r2SCAN+rVV10 gives a full inhibitor layer of 1-octanethiol (bound by OctSH → C8H17S* + ½ H2) on bare Mo(110) (1.54 nm² cell, 5.9 molecules per nm²) a mean sulfur-molybdenum bond length to the surface of 2.52 Å, an average Bader partial charge of the largest surface-bound fragment of a molecule of -0.62 e and a Δμ per cell vs. the uninhibited surface (positive for positive end outward) of 1.79 e Å.
r2SCAN+rVV10 gives AlN(10-10), with one NH2 on each top Al and one H on each top N, after adsorbing 4.3 HF per nm² (0.93 nm² surface cell) a mean QTAIM (Bader) atomic charge of added H bonded to 1 N of 0.39 e and a mean H-N bond length for added hydrogen bonded to 1 N of 1.020 Å.
ωB97M-V//ωB97X-D3(BJ) predicts that the gas-phase ion-pair formation e⁻ + GaMe2(OCH2CF3) → GaMe(OCH2CF3)⁺ + CH3⁻ + e⁻ (remark: not checked against measurements) has a 0 K thermochemical threshold energy of 9.68 eV.
PBEsol predicts that antisite mixing between the sublattices of diplatinum silicide in I4/mmm, #139 (LRO parameter 0.75, ordered = 1, random = 0) (remark: even the perfect host changes shape in PBEsol, so it may not keep this structure; the lattice partly rebuilt itself on relaxing; a cell changed shape, which a film might not allow) has an rms displacement u<sub>rms</sub> of atoms from their lattice sites of 0.65 Å and a largest principal strain against the perfect crystal at equal volume (in any cell, uncertain by up to 2 points) of 8.0 %.
transition-state theory on optB88-vdW//r2SCAN+rVV10 predicts that the reaction Ru(tmm)(CO)3 → Ru(tmm)(CO)2* + CO (Ru(tmm)(CO)3 = tricarbonyl(trimethylenemethane)ruthenium) at a full inhibitor layer of aniline (bound by aniline + OH* → C6H6N* + H2O; 4.2 per nm²), less one molecule per cell, on OH-covered Cu<sub>2</sub>O(100) (5.6 bridging OH per nm²), a model for native Cu oxide (1.43 nm² supercell, gas pressure 10 Pa) (remark: not checked against measurements; from a constrained structure, not a true saddle; with estimated vibrations) has a log10 of the net rate per site in s⁻¹ at 150 °C, ignoring competing reactions of -15.0, a log10 of the net rate per site in s⁻¹ at 250 °C, ignoring competing reactions of -12.4 and a log10 of the net rate per site in s⁻¹ at 350 °C, ignoring competing reactions of -10.6.
ωB97M-V//ωB97X-D3(BJ) predicts that gaseous HfCl2 (name: hafnium dichloride) has a Hf 6s component of the MO emptied upon vertical ionization of 58 %, a Hf 5d component of the MO emptied upon vertical ionization of 37 %, a contribution from outside the free atoms' occupied shells to the orbital emptied by vertical ionisation of 4 % and a root-mean-square radius of the orbital emptied on vertical ionisation of 1.7 Å.
r2SCAN on HSE06 geometries gives O on C's site next to O on C's site in 4H-SiC in P63mc (4H polytype, charge +1, spin 1/2, on the hexagonal site of C and the hexagonal site of C, about C1 symmetry) (remark: this charge is never the stable one) a net unpaired spin on all carbon atoms combined of 0.23 electrons, a net unpaired spin on all oxygen atoms combined of 0.08 electrons and a net unpaired spin on all silicon atoms combined of 0.69 electrons.
HSE06 gives N on O's site in amorphous Ga-Zn oxide (Ga:Zn = 2:1) (at an O site originally bonded to Ga at 1.83 Å, Ga at 1.94 Å, Zn at 2.09 Å) (remark: a learned potential made the glass; not checked against measurements, and a related check on crystals missed; a single hole may be bound too weakly; one site in one model; includes a lasting rearrangement of the glass) a (0/1+) level's depth below the conduction band minimum of 1.75 eV and a (0/1+) level relative to the valence band maximum of 1.56 eV.
scalar-relativistic PBE0 gives an isolated neutral Sn–Lu atom pair (lowest state found, head-on (180° c.m. scattering), c.m. energies) (remark: not checked against measurements) a closest-approach distance at 1 eV of 2.152 Å, a closest-approach distance at 3 eV of 2.031 Å, a closest-approach distance at 10 eV of 1.793 Å, a closest-approach distance at 30 eV of 1.531 Å, a closest-approach distance at 100 eV of 1.235 Å and a closest-approach distance at 300 eV of 0.973 Å.
PBEsol on r2SCAN+rVV10 geometries gives perovskite SrHfO<sub>3</sub>:Y,Nb (1 Y_Hf + 1 Nb_Hf per 8 f.u.) (most favorable arrangement found, cell and ions relaxed, space group P-1, referred to pseudo-cubic axes a ≤ b ≤ c) (remark: this method missed its lab check) an optical dielectric constant along the a axis of 4.51, an electronic dielectric constant ε<sub>∞</sub> along b of 4.54 and a cc component of the high-frequency dielectric tensor ε<sub>∞</sub> of 4.50.
CCSD(T)//ωB97X-D3(BJ) predicts that the electron-attachment-induced fragmentation of vapor-phase SnF<sub>2</sub>Cl into SnFCl⁻ and neutral F (remark: not checked against measurements) has a 0 K thermochemical threshold energy of 1.40 eV.
ωB97M-V/SMD//B3LYP-D4 with 12 explicit outer waters gives the Hf(C<sub>2</sub>O<sub>4</sub>)(OH)<sub>4</sub>²⁻ ion in water solution (octahedral, singlet, ligand bound by 2 carboxyl O; ligand, in any protonation state: oxalate) a net IAO charge on the outer-sphere waters of -0.56 e.
r2SCAN ΔSCF gives an In atom (with a share of the trapped electrons; neighbours O at 2.10, 2.10, 2.11 and 2.11 Å; nearest metal Zn at 2.95 Å; 2.48 Å from the defect) at an O vacancy (charge 0; the missing O was bonded to 2 In and 2 Zn; nearest metals In at 1.7 Å, Zn at 2.3 Å, In at 2.5 Å, Zn at 2.6 Å and Zn at 3.1 Å) in amorphous indium-zinc oxide (1:3 In:Zn) (remark: not checked against measurements; a learned potential made the glass; it may ionize in a larger cell; includes a lasting rearrangement of the glass) a XPS chemical shift ΔE<sub>b</sub> of the In 3d level relative to its mean in the defect-free film of 0.09 eV.
ωB97M-V//ωB97X-D3(BJ) gives the gas-phase dissociation GeMe3(SiCl3)⁺ → GeMe3 + SiCl3⁺ (remark: not checked against measurements) a ΔE<sub>diss</sub>(0 K) of 2.33 eV.
HSE06 gives Sn<sub>i</sub> in diamond-cubic germanium in Fd-3m, #227 (lowest-energy structure on the migration pathway) (remark: a rival form or path lies close; the same calculation in r2SCAN missed its lab check) a charge-state +2 relaxation volume, Fermi level pinned to the valence band edge of 34.4 Å³ and a defect relaxation volume in charge state +2 at E<sub>F</sub> = E<sub>CBM</sub> of 50.6 Å³.
HSE06 on r2SCAN geometries gives Mo interstitial in a-La<sub>2</sub>O<sub>3</sub> (E<sub>F</sub> = E<sub>CBM</sub> − E<sub>g</sub>/2) (remark: not checked against measurements; a learned potential made the glass; this method may prefer other sites) an energetically favored charge state of 5 e.
r2SCAN on r2SCAN+rVV10 geometries predicts that a Si atom (in H7NSi3; bonded to 2 H and N, and to 2 W of the surface; Si-N 1.83 Å, Si-surface W 2.51 to 2.70 Å) of reacted trisilylamine (split into H8NSi3 (on W) and H (on W)) on bare W(110) surface (coverage = 0.88/nm2) (remark: other products may be lower) has a Si Bader charge (ground state) of 1.68 e, a Bader charge on Si in the core-hole state, including the charge of the hole of 0.89 e and a Bader electron gain ΔN of the adsorbate in response to core ionization (overestimates the transferred charge) of 1.07.
rev-vdW-DF2 gives the reaction 5/3 CuAl2(s) + AlH(CH3)2(g) → 2/3 Al4C3(s) + 5/3 CuAl(s) + 7/2 H2(g) (remark: this method missed its lab check, putting depositions too far uphill) a ΔE<sub>rxn</sub> (electronic) of -0.55 eV, a free energy of reaction, ΔG<sub>r</sub>, at 200 °C and a partial pressure of 1 bar for each gas of -1.90 eV, a free energy of reaction, ΔG<sub>r</sub>, at 300 °C and a partial pressure of 1 bar for each gas of -2.07 eV and a free energy of reaction, ΔG<sub>r</sub>, at 400 °C and a partial pressure of 1 bar for each gas of -2.25 eV.
ωB97M-V//ωB97X-D3(BJ) gives the homogeneous gas reaction in which InCl<sub>3</sub> and BH<sub>3</sub> swap ligands to yield InHCl<sub>2</sub> and BH<sub>2</sub>Cl (remark: not checked against measurements) an enthalpy of reaction at 298 K of -12.8 kJ mol⁻¹, a reaction free energy ΔG at 100 °C and 1 bar of -21.4 kJ mol⁻¹, a reaction free energy ΔG at 200 °C and 1 bar of -24.1 kJ mol⁻¹, a reaction free energy ΔG at 300 °C and 1 bar of -26.9 kJ mol⁻¹ and a reaction free energy ΔG at 400 °C and 1 bar of -29.7 kJ mol⁻¹.
B2GP-PLYP-D3(BJ)//ωB97X-D3(BJ) gives the reaction CHFBrI(g) + e⁻ → CHFI⁺(g) + Br(g) + 2e⁻ (remark: this method's mean absolute error is over its lab check's limit) a 0 K thermochemical threshold energy of 10.75 eV.
r2SCAN+rVV10 gives initially bare diamond(100), with symmetric dimers (2×1), after adsorbing 2.0 F per nm² (1.01 nm² cell) (remark: r2SCAN+rVV10's magnetism here may be an artefact) a broken back-bond count per simulation cell of 0.0.
r2SCAN+rVV10//rev-vdW-DF2 gives Co(cyclo[C(CHCH3)CHCHCHCH])(EtCp) adsorbed on Si-terminated CoSi2(111) precovered with 16.1 Si per nm² (surface cell area 1.49 nm²) (remark: the same calculation in rev-vdW-DF2 missed its lab check on clean surfaces) an E<sub>form</sub> (ref. Co(s), CH<sub>4</sub>(g), H<sub>2</sub>(g)) of 14.65 eV and an adsorption energy relative to that on the clean surface (positive = destabilized) of -0.07 eV.
optB88-vdW//rev-vdW-DF2 predicts that an adlayer of atomic Si on Ni(111) (0.85 nm² cell) (remark: not checked against measurements; lies above a mixture of thinner and denser layers in rev-vdW-DF2) has an E<sub>f</sub> per adsorbate at 4.7 nm⁻² (average, referenced to SiH<sub>4</sub>(g) and H<sub>2</sub>(g)) of -0.80 eV, an E<sub>f</sub> per adsorbate at 7.1 nm⁻² (average, referenced to SiH<sub>4</sub>(g) and H<sub>2</sub>(g)) of -0.80 eV and an E<sub>f</sub> per adsorbate at 9.4 nm⁻² (average, referenced to SiH<sub>4</sub>(g) and H<sub>2</sub>(g)) of -0.82 eV.
rev-vdW-DF2//PBE0-D3(BJ) predicts that the gas-phase reaction WOCl2 → WOCl + Cl (remark: a ground state's spin is unsure) has a reaction enthalpy at 298 K of 459.6 kJ mol⁻¹.